DFT (r2SCAN) predicts that polar orthorhombic (Pca21) ZrO₂ with Y on 12.5% of the cation sites and compensating vacancies on 3.12% of the O sites (biaxially strained (-2%) (001) film, one Zr₂₈Y₄O₆₂ special quasi-random supercell, monodomain state, direction 1 the long axis and direction 3 the polar axis, with P measured from fluorite) (remark: not checked against measurements; a more distorted form of the stress-free polar phase is lower; linear only in small strains) has a stiffness tensor element c44 of 68 GPa, a stiffness tensor element c55 of 69 GPa and a stiffness tensor element c66 of 108 GPa. HSE06 on r2SCAN+rVV10 geometries predicts that Li+Hf co-substituted rocksalt GaN (cation-site fractions: 12.5% Li, 25% Hf) (zero stress, one Ga₃₀Hf₁₂Li₆N₄₈ special quasirandom structure (SQS)) (remark: not checked against measurements) has a valence band offset relative to the wurtzite phase (anion-aligned) of -0.19 eV and a ΔCBM vs. wurtzite, anion alignment of -0.24 eV. hybrid DFT (HSE06) predicts that Cl at the O position (Cl_O) in baddeleyite (ZrO₂) (substitutional on Wyckoff letter e (multiplicity 4), CN(Zr) = 3, CN(O) = 1, overall mean neighbour distance 2.21 Å) (remark: a lower state may be missing; a further charge may be stable; this method missed its lab check) has a most positive stable charge state of 1 e and a lowest stable charge state of -1 e. PBEsol on HSE06 geometries predicts that a Mo interstitial (Moᵢ) in 4H-SiC (4H structure, spin-3/2 center with net charge +3 and roughly trigonal (C_3v) symmetry) (remark: the ground state is unsure) has an integrated spin density summed over all C sites of 1.23 electrons, an integrated spin density summed over all Mo sites of 1.27 electrons and an integrated spin density summed over all Si sites of 0.49 electrons. DFT (r2SCAN) predicts that a Zn atom (bonded to 4 O at 1.90 to 1.98 Å) in amorphous In-Ga-Zn-O (In:Ga:Zn = 2:1:3) (non-defective cell, melt-quench realization 7) (remark: such values missed their lab check; a learned potential made the glass) has a QCC C_Q for Zn-67 of 11.7 MHz and a η (EFG) of 0.66. r2SCAN+rVV10 on rescaled r2SCAN geometries gives I trapped at a vacancy of Al in Ni₂Al₃ (space group P-3m1) (minimum-energy Al position, I coordination: 5 Ni + 6 Al) (remark: not checked against measurements; the lowest interstitial has a host atom off its site, which may take a high barrier to reach; in the undisturbed crystal it would dissolve less, bind to vacancies much more strongly and perhaps move faster; includes the vacancy's move to another kind of site) a binding energy E_b between the vacancy and the I interstitial (zero-point vibrations omitted, positive if binding is favourable) of 4.23 eV and an energy released when the vacancy captures an interstitial I atom (positive if exothermic, with r²SCAN zero-point correction) of 4.24 eV. HSE06 on r2SCAN geometries predicts that MgZnO₂ (Pmc21) with 6.25% of the Mg sites occupied by In (1.3×10²¹ cm⁻³) (long-range-ordered alloy, regularly spaced neutral dopants, constrained to the pristine r2SCAN cell, no SO coupling) (remark: not checked against measurements) has a number of conduction electrons per impurity atom of 1 and a calculated E_C − E_V of the undoped host of 3.844 eV. HSE06-D3(BJ)//r2SCAN+rVV10 gives the reaction H* + H* → H2(g) (recombinative desorption) at two bonded surface atoms (In-H and As-H) on otherwise clean GaAs(110) surface (lateral cell area of 1.35 nm²) (remark: not checked against measurements) an energy change of reaction, final state = separated products of 0.04 eV, an energy change of reaction up to the adsorbed products of -0.08 eV and a desorption energy of the gaseous product of 0.12 eV. rev-vdW-DF2 predicts that Al(N(CH3)2)3 adsorbed on Al/Ni-terminated NiAl(110) precovered with 2.4 dmap per nm² (1.64 nm² cell, dmap: 1-dimethylamino-2-propoxide) (remark: the surface itself rearranges; the layer rearranges into a higher form than its reference, and a lower one may exist; the layer has a lower arrangement that the search missed) has a q_Bader(ads) of -0.36 e, a ΔΦ_ads of 0.44 eV and a largest harmonic frequency of the adsorbed species of 3040 cm⁻¹. hybrid DFT (HSE06) predicts that a substitutional B impurity paired with a substitutional N impurity (B_C–N_C) in C (space group Fd-3m) (charge -1, spin 1/2, about Cs symmetry, nucleus: C with 4 C at 1.53 to 1.55 Å, 2.36 Å from the atom with the most spin, mean of 2 alike) has an isotropic HFCC for ¹³C of 36.9 MHz, a dipolar ¹³C hyperfine coupling constant T (A∥ = a_iso + 2T) of 2.63 MHz, a site spin magnetisation (Voronoi-cell integration) of 0.028 electrons, a net s-electron spin within the atom's projector augmented-wave sphere of 0.005 electrons and a p-orbital spin population in the atom's PAW sphere of 0.012 electrons. DFT (r2SCAN) gives a C interstitial (Cᵢ) in Al₈SbAs₇ (space group F-43m) (alloy with ordered site occupancies) (remark: the spin is unsure; a lower state may be missing) a C local moment for q = -1 (PAW sphere) of 0.06 μB. r2SCAN+rVV10 gives the etch step *NH2 + *NH → *N + NH3(g) (NH3 forming from NH2 and a neighbouring NH; once the site has reacted with 3 HBr) on clean TiN(100) (A = 1.16 nm² per surface cell) (remark: not checked against measurements; a higher saddle may lie on the way; its electronic state is in doubt; the initial surface may have a lower form; the reference surface relaxed to a lower form; the saddle covers only a later part of the step) a maximum energy climb along the path through desorption, from any state to a later one of 1.23 eV. hybrid DFT (HSE06) predicts that an O atom (bonded to 3 Si at 1.76 to 1.81 Å; 2.4 Å from the defect's centre; 0.3 Å into the Si from the interface) at interstitial H (charge +1; 0.1 Å into the amorphous SiO2 from the interface) in a stack of SiO₂/Si(110) interface (remark: one small model of the interface; atoms move off their sites) has a ground-state IAO charge of O of -0.81 e. optB88-vdW//rev-vdW-DF2 predicts that SiCl₄* → SiCl₃* + Cl* on Co/Si-terminated CoSi(100) with 1.3 iPr-amd per nm² (1.56 nm² cell, iPr-amd: N,N'-diisopropylacetamidinate) (remark: the same calculation in rev-vdW-DF2 missed its lab check on clean surfaces' barriers; any barrier to entering the layer is left out; DFT didn't follow the whole path) has a saddle-point energy with respect to the gaseous reactant of -0.15 eV. LAK on r2SCAN geometries gives an O atom (neighbours Ga at 1.85 Å (which has 5 O), Ga at 1.87 Å (4 O), Ga at 2.02 Å (5 O); 1.45 Å from the defect) at an O vacancy (charge +2; the missing O was bonded to 3 Ga; nearest metals Ga at 1.8 Å, Ga at 2.0 Å, Ga at 2.4 Å, Ga at 3.2 Å and Ga at 3.2 Å) in amorphous gallium zinc oxide with an atomic Ga:Zn ratio of 5:1 (remark: such values missed their lab check; a learned potential made the glass) an electric quadrupole coupling constant C_Q of the O-17 nucleus of 5.63 MHz and a η (EFG) of 0.20. rev-vdW-DF2 predicts that an ordered monolayer of the carboxylic acid C8H8O2 (R-COOH → RCOO* + H*, R = benzyl, H* on a surface anion) on clean GaN(10-10) surface (Γ = 2.43 molecules nm⁻², 2/cell) (remark: not checked against measurements) has an average reaction energy per adsorbate (uncoated surface and gas as reference, negative = favourable) of -3.88 eV and a ΔE_rxn per unit area (vs uncoated surface + gas, negative if exothermic) of -9.4 eV/nm². r2SCAN on HSE06 geometries gives Mg on Al's site next to Si on Al's site in α-Al2O3 (space group R-3c) (charge +1, spin 1/2, about C1 symmetry, nucleus: O with 3 Al at 1.85 to 1.92 Å and 1 Mg at 2.09 Å, 2.68 Å from the atom with the most spin) (remark: in a test radical the isotropic part was over 25% off the all-electron value) an isotropic hyperfine parameter a for ¹⁷O of -3.95 MHz and an anisotropic ¹⁷O hyperfine coupling constant b (A∥ = a + 2b) of -5.74 MHz. harmonic transition-state theory on RPBE//rev-vdW-DF2 gives the reaction Ir(EtCp)* + H* → Ir* + EtCpH* on Ir(211) (EtCpH: 1-ethylcyclopentadiene) (remark: an adsorbate's ring lies on the surface, and has nearly left its metal; the saddle is only one stage's, and another may be higher; DFT didn't follow the whole path) a lg(k_f/s⁻¹) at 200 °C, site-normalised, unit coverages of -0.8, a lg(k_f/s⁻¹) at 300 °C, site-normalised, unit coverages of 1.8 and a lg(k_f/s⁻¹) at 400 °C, site-normalised, unit coverages of 3.6. r2SCAN ΔSCF on r2SCAN+rVV10 geometries gives an N atom (in ClH3NSi; bonded to 2 H and Si; accepting an H bond from O, donating an H bond to O) of the adsorbed product of the step O-SiHCl2* + NH3 → O-SiHCl(NH2)* + HCl (earlier: SiHCl3 binds at O-H and loses Cl as HCl) on (101)-oriented α-cristobalite SiO₂ with a single-silanol surface concentration of 4.9 × 10¹⁴ cm⁻² (adsorption density 0.61 nm⁻²) (remark: not checked against measurements; the product may have lower forms) a nitrogen 1s core-electron binding energy shift (ΔCEBE) from N bonded to 3 H in gaseous NH₃ of -0.54 eV, a N 1s BE shift, initial-state part (reference: N bonded to 3 H in gas-phase NH₃) of 1.23 eV and a N 1s final-state shift (screening part only) vs. N bonded to 3 H in NH₃(g) of -1.77 eV. DD-r2SCAN predicts that a Fe interstitial (Feᵢ) in beta-Si₃N₄ (minimum-energy configuration at every charge state) (remark: the supercell may bias an open shell's anisotropy; not checked against measurements) has a lowest principal elastic dipole moment at charge +2 and E_F = E_v (positive sign: defect expands the lattice) of 0.8 eV, a median eigenvalue of P_ij for q = +2 and E_F = E_v (positive = lattice expansion) of 4.3 eV and a largest principal value of the elastic dipole tensor in charge state +2 with the Fermi level at the VBM (positive for lattice expansion) of 5.7 eV. RPBE ΔSCF on r2SCAN+rVV10 geometries predicts that a surface Ta atom (bonded to 3 N, and to 2 O and C of the adsorbate; 0.1 Å above the adsorbate-free surface's top heavy atom) beside reacted HCOOH (split into CH2O (on Ta) and O (on Ta)) on bare θ-TaN(0001), ending in Ta (adsorption density 1.12 nm⁻²) (remark: its lab check passed, but had no case like this; the surface is metastable, as it has a lower form; other products may be lower) has a Ta 4f7/2 relative binding energy (substrate line set to zero) of -0.14 eV. HSE06 on r2SCAN geometries gives a Zn atom (with a share of the trapped electrons; neighbours O at 2.00, 2.00 and 2.15 Å; nearest metal Zn at 2.35 Å; 3.92 Å from the defect) at interstitial H (charge -1; as a hydroxyl; nearest metals Zn at 2.2 Å, In at 2.5 Å, Zn at 2.5 Å, Zn at 2.6 Å and Zn at 2.7 Å) in amorphous indium zinc oxide with an atomic In:Zn ratio of 1:2 (remark: such values missed their lab check; a learned potential made the glass; it may ionize in a larger cell; metals trap two of the electrons, and in HSE06 such forms are almost never as stable as charge +1; includes a lasting rearrangement of the glass; the sign means little, as η is near 1) a QCC C_Q for Zn-67 of 20.4 MHz and a η (EFG) of 0.93. rev-vdW-DF2 predicts that an ordered monolayer of the aminosilane C14H16F17NSi (O-H* + R-SiMe2(NMe2) → O-SiMe2R* + HNMe2, R = 1H,1H,2H,2H-perfluorodecyl) on Si(111), with one OH on each top Si atom (Γ = 2.61 molecules nm⁻², 1/cell) (remark: this kind of calculation missed its lab check) has a molecular layer thickness, taken as the vertical distance from the uncoated surface's top atom to the layer's top atom, H not counted of 13.1 Å. DFT (LDA) predicts that w-GaN:In with In at 16.7% of cation sites ((0001) film, -3% biaxial strain, Ga₄₀In₈N₄₈ SQS cell, homogeneous polarization switching via the h-BN-like structure) (remark: not checked against measurements) has a ferroelectric switching barrier of 666.6 meV per formula unit, an energy offset of the reversed-polarization state from the starting state, without dopant migration of 0.2 meV per formula unit and a c-axis spontaneous polarization, half the polarization change on switching of 144.8 μC/cm2.